interstitial H near the interface of nitrided SiO2 on 4H-SiC(11-20) (3.8 Å into the amorphous SiO2 from interface 2, bonded to 1 N at charge +1, bonded to 1 Si at charge -1) was studied in HISS (remark: one site in one model; its depth differs with its charge; the same calculation in HSE06 missed its lab check), where its +1/-1 CTL referenced to the 4H-SiC VBM equals 2.95 eV.